InAlP₂ (space group P-4m2) in which Sn replaces 3.12% of the In atoms (3.4×10²⁰ cm⁻³), ordered alloy supercell, periodic charge-neutral doping, pristine r2SCAN lattice constants, SOC not included by TASK on r²SCAN geometries (remark: not checked against measurements; its carriers are neither clearly free nor bound) -> calculated average position of the spin-minority impurity-derived gap band with respect to the valence band top 2.40 eV, calculated bottom of the dopant-induced minority-spin band in the bandgap, referenced to the top of the valence band 2.11 eV, calculated highest energy of the dopant-induced gap band in the minority spin channel with respect to the VBM 2.54 eV, occupation of the minority-spin impurity band in the band gap 29 %, degree of localisation on Sn of the minority-spin impurity band in the gap 24 %, weight of the minority-spin in-gap impurity band on the neighbors of Sn 36 %
w-AlN, titanium replacing aluminum, charge -1, spin 1, about C3v symmetry, nucleus: Al with 4 N at 1.85 to 1.92 Å, 2.93 Å from the atom with the most spin, mean of 3 alike by r²SCAN on HSE06 geometries -> Voronoi atomic spin population ρ 0.021 electrons
free-standing Hf₀.₅Zr₀.₅O₂ slab (parent phase: antipolar orthorhombic Pbca, orientation: (001), cation layers: 6), indexing cell 10.0 × 5.2 × 5.1 Å, Hf–Zr alternating-plane order, bare faces, 2 Y-for-Hf and 1 O vacancy per 53 Å² cell, dopants in the second cation layer from the surface by LDA on r²SCAN+rVV10 geometries (remark: not checked against measurements; includes a lasting rearrangement of the host) -> energy of solution of cubic bixbyite Y₂O₃ with formation of monoclinic HfO₂ -0.294 eV per Y, doping-induced change in the vacuum level difference (dopant-side surface minus opposite surface) 1.02 eV
bare W(110), surface W atom (bonded to 10 W, and to Si and I of the adsorbate; 0.1 Å above the adsorbate-free surface's top heavy atom; one of 2 alike) beside reacted SiI4 (split into Si (on W) and 4 × I (on W)), coverage 0.88 per nm² by r²SCAN+rVV10 (remark: other products may be lower) -> min. W-W bond distance 2.71 Å, max. W-W bond distance 3.28 Å, W–Si(ads) bond length 2.48 Å, W–I(ads) bond length 2.95 Å
polar Pca2₁ phase of Hf₀.₅Zr₀.₅O₂ with 6.25 cat.% Ho and compensating vacancies on 1.56% of O sites, no applied stress, one quasirandom Hf₁₅Zr₁₅Ho₂O₆₃ supercell, single-domain homogeneous reversal, Pbcm-mediated, O crossing from one side of the cation planes to the other by r²SCAN (remark: the same calculation in r2SCAN+rVV10 missed its lab check; real films switch at far lower fields) -> E_c (intrinsic, max. path slope, forward) 17.9 MV/cm, E_c,int from the path's maximum slope, backward direction 16.9 MV/cm
SiH₄* → SiH₃* + H* on Co/Si-terminated CoSi(100) with 0.6 iPr-dad per nm², 1.56 nm² cell, iPr-dad: 1,4-diisopropyl-1,4-diazabutadiene by rev-vdW-DF2 (remark: this method missed its lab check on clean surfaces' barriers; the saddle has no imaginary mode on a rigid slab; the saddle is mainly another motion than the bond's breaking) -> transition-state energy relative to the separately adsorbed products 0.66 eV, energy of the activated complex relative to the reactant in the gas phase -1.10 eV
amorphous Ga-Zn oxide (Ga:Zn = 1:5), O atom (neighbours Zn at 1.83 Å (which has 4 O), Zn at 1.86 Å (4 O), Zn at 1.91 Å (4 O); 2.74 Å from the defect) at an O vacancy (charge +2; the missing O was bonded to 1 Ga and 2 Zn; nearest metals Ga at 2.4 Å, Zn at 2.7 Å, Zn at 2.7 Å, Zn at 2.7 Å and Zn at 2.8 Å) by HSE06 on r²SCAN geometries (remark: such values missed their lab check; a learned potential made the glass) -> ¹⁷O C_Q 3.41 MHz, electric field gradient asymmetry parameter 0.63
hydroxylated α-Al2O3(0001), with 15.3 bridging OH per nm², reaction O-H* + NbF5 → O-NbF4* + HF (first ligand exchange), 1.37 nm² cell by r²SCAN+rVV10 -> newly formed Nb–O bond distance in the final state 1.91 Å
silicon dangling bond bonded to three C with N substituted for the silicon atom, near the interface of Al₂O₃ on 4H-SiC(0001), 0.9 Å from the Al₂O₃/4H-SiC(0001) Si-face interface (interface 1), on the 4H-SiC side by HSE06 (remark: one site in one model) -> closest-neighbor bond length of the N atom, to C, charge state +1 1.508 Å, q_IAO(N), charge state +1 0.03 e, peak single-atom spin from Hirshfeld population analysis, on N, in the +1 charge state 0.46 Bohr magnetons
HCHO adsorbed on Mo(110) precovered with 1.7 C6H6 per nm², 1.75 nm² cell by rev-vdW-DF2 (remark: this method missed its lab check on clean surfaces) -> adsorption energy (negative values indicate binding) -2.40 eV
gas-phase dissociative ionization e⁻ + FeCp(SiH3)(CO) → Fe(SiH3)(CO)⁺ (rearranged) + Cp + 2 e⁻ by PBE0-D3(BJ)//ωB97X-D3(BJ) (remark: not checked against measurements; a ground state's spin is unsure) -> thermodynamic threshold energy at 0 K 10.76 eV
amorphous In-Ga-O with In:Ga = 1:5, O atom (neighbours Ga at 1.78 Å (which has 4 O), Ga at 1.86 Å (5 O); 2.41 Å from the defect) at an O vacancy (charge +2; the missing O was bonded to 3 Ga; nearest metals Ga at 1.9 Å, Ga at 2.2 Å, Ga at 2.8 Å, Ga at 3.0 Å and Ga at 3.3 Å) by r²SCAN (remark: such values missed their lab check; a learned potential made the glass; includes a lasting rearrangement of the glass) -> ¹⁷O C_Q 4.28 MHz, electric field gradient asymmetry parameter 0.62
hydroxylated MgO(111) at a bridging-OH coverage of 13.1 per nm², band of the Mo-O stretch of O bonded to three Mg and Mo (mixed with the symmetric Mg-O stretch of O bonded to three Mg and Mo; skeletal bend at Mg bonded to six O; one mode per cell) at the reacting site after the step O-H* + MoO2Cl2 → O-MoO2Cl* + HCl, 0.9 nm² surface cell by PBEsol (remark: the product may have lower forms) -> ⟨d⟩ of the stretching bonds 1.847 Å
clean Cu(110) single-crystal surface, ordered monolayer of the carboxylic acid C9H18O2 (R-COOH → RCOO* + ½ H2, R = octyl), surface density 3.72 molecules per nm², 1 in each cell by optB88-vdW on rev-vdW-DF2 geometries (remark: not checked against measurements; noisy by about 0.05 eV) -> work function of the bare surface 4.75 eV
amorphous In-Ga-Zn oxide (In:Ga:Zn = 3:2:1), Zn atom (neighbours O at 2.03, 2.05, 2.07, 2.29 and 2.31 Å; H at 1.69 Å; nearest metal Zn at 2.77 Å; 1.69 Å from the defect) at an O vacancy holding one H (charge -1; as H on metal; the missing O was bonded to 1 In, 2 Ga and 1 Zn; nearest metals Ga at 1.8 Å, In at 1.9 Å, Ga at 2.3 Å, Zn at 2.3 Å and Ga at 3.5 Å) by LAK on r²SCAN geometries (remark: such values missed their lab check; a learned potential made the glass; metals trap two of the electrons, and in HSE06 such forms are almost never as stable as charge +1) -> C_Q(⁶⁷Zn) -7.8 MHz, electric field gradient asymmetry parameter 0.77
Mo₂N (molybdenum nitride) (space group I4₁/amd), isolated [100] nanowire with a diameter of 0.93 nm, made, modeled as a periodic Mo₁₆N₈ cell of 24 atoms by PBEsol + non-self-consistent spin-orbit coupling on rescaled r²SCAN geometries -> density of states at the Fermi level 0.574 states/(eV atom)
4H-SiC, beryllium replacing silicon complexed with sulfur replacing carbon, 4H polytype, charge +1, spin 1/2, on the hexagonal site of Si and the quasi-cubic site of C, about C1 symmetry, nucleus: Be with 2 C at 1.77 Å and 1 S at 2.09 Å, part of the defect, 2.08 Å from the atom with the most spin by HSE06 -> isotropic part of the beryllium-9 hyperfine coupling tensor 2.71 MHz, axial hyperfine constant (A∥ − a_iso)/2 of the ⁹Be nucleus -1.99 MHz, ⁹Be nuclear quadrupolar coupling constant C_Q -1.68 MHz, asymmetry parameter η 0.47, Voronoi atomic spin population ρ 0.067 electrons, s contribution to the site's PAW-sphere spin magnetisation -0.001 electrons
a-InGaZnO (In:Ga:Zn = 2:1:2), O atom (neighbours Ga at 1.83 Å (which has 4 O), Ga at 1.93 Å (5 O), In at 2.30 Å (5 O), In at 2.58 Å (7 O)), pristine, quenched model 5, 1 eV broadening, energies calibrated against the measured ZnO peak by r²SCAN with a full core hole (remark: such values missed their lab check; a learned potential made the glass) -> E_onset (O K-edge, σ = 0.25 Mb) 532.33 eV, centroid energy of the O K-edge absorption spectrum between 528 and 548 eV 538.67 eV, position of the 1st of 3 absorption peaks at the O K edge 534.1 eV, O K-edge XAS peak position (peak 2 of 3) 538.2 eV, oxygen K-edge NEXAFS peak position (3rd peak out of 3) 541.9 eV
Na₂Si₂O₅ with an amorphous structure, one Ar atom, lowest-energy solute site in one amorphous cell, centred 2.35 Å from the nearest atom of the solute-free host, minimum solute–host separation r(Ar–Na) = 2.73 Å by r²SCAN+rVV10 (remark: not checked against measurements; a learned potential made the glass) -> gas insertion energy E_ins (w.r.t. the free gas, negative for binding) 0.27 eV, solution-energy zero-point correction ΔE_ZPE 0.02 eV
bilayer of α-In2Se3-type Al2Te3 (fourfold side up) on α-In2Se3-type Al2Te3 (fourfold side down) in AbBcA AcBbA stacking, stacking written from the bottom layer up, anion sites capitalized by r²SCAN+rVV10 (remark: not checked against measurements) -> total energy minus that of the AbBcA BaCcB-stacked structure 86.94 meV per unit cell, interlayer spacing d (between the facing atomic planes) 4.308 Å
P at the coincidence interface of Ir(111) with two sheets of graphene, area per solute 0.83 nm², commensurate at 13:16 surface cells, twist angle of 13.9°, in-plane strains of -0.5% and -0.5% in the graphene by RPBE+D4 (remark: the same calculation in r2SCAN missed its lab check; an idealized interface, with no sites tried inside the graphene; its dispersion energy is unsure; its electronic state is unsure) -> Rice-Wang cohesion enhancement per segregant atom on the graphene fracture face (negative values indicate embrittlement) 4.80 eV
gaseous Be(OH)2, name: dihydroxoberyllium by binary-encounter-Bethe (BEB) theory on G0W0 levels//ωB97X-D3(BJ) (remark: not checked against measurements) -> Maxwellian electron-impact ionization rate coefficient at T_e = 2 eV 6.4e-17 m³/s, Maxwellian electron-impact ionization rate coefficient at T_e = 3 eV 7e-16 m³/s, Maxwellian electron-impact ionization rate coefficient at T_e = 5 eV 5.6e-15 m³/s, Maxwellian electron-impact ionization rate coefficient at T_e = 10 eV 3.3e-14 m³/s
β-Si₃N₄(0001) (NH₂: 6.0 nm⁻², NH: 6.0 nm⁻²), band of the umbrella of CH3 bonded to N (2 modes per cell) at the reacting site after the step N-H* + Mo(NtBu)2(NMe2)2 → N-Mo(NtBu)2(NMe2)* + HNMe2, 1.5 nm² surface cell by rev-vdW-DF2 (remark: not checked against measurements; the product may have lower forms) -> infrared band strength per cell for out-of-plane polarisation 0.1 km/mol
Ni(NO) on the Al-terminated (10-11) surface of Ni₂Al₃ by optB88-vdW//rev-vdW-DF2 (remark: the same calculation in rev-vdW-DF2 missed its lab check; a ligand is bound by another atom than usual; some starts fell apart, so it may be short-lived) -> formation energy (reference phases: Ni(s), NH₃(g), H₂O(g), H₂(g)) 0.78 eV
amorphous MgAl2O4, reaction Al-O + HF → Al-F + H-O of one molecule with one Al-O bond, at one 1.75 Å bond picked for a low product, with the attacked Al bonded to 4 O, and the leaving O to 2 Al and 1 Mg at angles of 96° and 132° to the bond by rev-vdW-DF2 on r²SCAN+rVV10 geometries (remark: the same calculation in r2SCAN+rVV10 missed its lab check on reaction energies; a learned potential made the glass; other bonds change too; the search is unsure in glasses with a metal; the molecule falls apart with no barrier; the attacked bond doesn't fully break; includes a lasting rearrangement of the glass) -> energy change on reaction, starting from the free gas and the gas-free glass (negative when favoured) -1.87 eV
a-InGaZnO (In:Ga:Zn = 2:1:3), O atom (bonded to 1 In and 2 Ga; 3.27 Å from the defect) at interstitial H (charge -1; as a hydroxyl; nearest metals Zn at 2.4 Å, Ga at 2.4 Å, Zn at 2.4 Å, Zn at 2.7 Å and Ga at 3.1 Å) by r²SCAN (remark: such values missed their lab check; a learned potential made the glass; it may ionize in a larger cell; metals trap two of the electrons, and in HSE06 such forms are almost never as stable as charge +1) -> ¹⁷O C_Q 4.70 MHz, electric field gradient asymmetry parameter 0.57
wurtzite-phase GaN(0001) capacitor with NbO₂-terminated SrNbO₃(001) top and bottom electrodes shorted together, single domain, 8 cation planes thick, cubic perovskite SrNbO₃ strained to the film's lattice by spin-polarized r²SCAN+rVV10 on geometries relaxed without spin (remark: the same calculation in r2SCAN+rVV10 missed its lab check; an interface reacted; sensitive to the k-mesh; includes any change in the interface's bonding) -> ΔΦ_B for electrons (P away from electrode − P toward electrode) -0.20 eV
α-quartz SiO₂, iridium replacing silicon, charge -2, spin 1/2, about C1 symmetry, nucleus: O with 1 Si at 1.58 Å and 1 Ir at 1.99 Å, 1.99 Å from the atom with the most spin by r²SCAN on HSE06 geometries -> ¹⁷O quadrupolar coupling constant C_Q 4.95 MHz, Voronoi atomic spin population ρ 0.084 electrons
intermetallic PtAl (space group P2₁3), suspended (100)-oriented film, 0.73 nm in thickness,, 6-atomic-layer slab, both sides Al/Pt-terminated and cleaved 0.92 Å above the next Al/Pt plane, top side covered by an ordered Cl overlayer (4.2 atoms nm⁻²), at 300 K, current parallel to the less conductive in-plane <100> axis by PBEsol on rescaled r²SCAN geometries (remark: not checked against measurements) -> width-normalized ballistic conductance at ΔE_F = -0.2 eV 3.64 G₀/nm, width-normalized ballistic conductance at ΔE_F = -0.1 eV 3.48 G₀/nm, width-normalized ballistic conductance at ΔE_F = +0.1 eV 3.77 G₀/nm, width-normalized ballistic conductance at ΔE_F = +0.2 eV 3.80 G₀/nm
cubic GaAs, manganese in an interstitial position, q = +2, 5 unpaired spins by r²SCAN + T-matrix (remark: not checked against measurements; the defect's scattering is probably a little low; a charged defect's resonance can depend on the cell's size; leaves out scattering by the defect's spin or reorientation) -> lowest frequency of resonant phonon scattering, identified from phase shifts, sharp or broad 3.5 THz
BN (space group F-43m), lattice N atom given an initial recoil energy, PKA coordinated by 4 B, 184-atom supercell, 0 K, recoil direction [-0.2 -1 -0.57], 29° from the direction to a bonded neighbor, impact parameter 0.8 Å with the B atom 1.4 Å ahead by r²SCAN molecular dynamics (remark: not checked against measurements; from the kinematics of one head-on collision with a free atom) -> threshold H ion energy for any lasting displacement damage 137 eV, threshold He ion energy for any lasting displacement damage 49.5 eV, threshold B ion energy for any lasting displacement damage 34.8 eV, threshold F ion energy for any lasting displacement damage 35.0 eV, threshold Ar ion energy for any lasting displacement damage 44.5 eV, threshold As ion energy for any lasting displacement damage 64.4 eV
COOH on Rh(111) + 2.5 Me-amd/nm² precoverage, 1.57 nm² cell, Me-amd: N,N'-dimethylacetamidinate by r²SCAN+rVV10//rev-vdW-DF2 (remark: the same calculation in rev-vdW-DF2 missed its lab check on clean surfaces; the slab's lower magnetic state isn't used; the clean surface's cell may differ in width) -> adsorption energy penalty vs. the clean surface (positive = weaker binding) -0.32 eV